DFT results

ScAlO3 perovskite (Pnma, #62), Mg_Al | r2SCAN with HSE06 band edges (remark: further charges may be stable) | emission width at 300 K (electron capture at charge 0) 0.74 eV
Ca5SeS4 (C2/m), N on Se's site | r2SCAN with HSE06 band edges | emission width at 300 K (electron capture at charge 0) 0.52 eV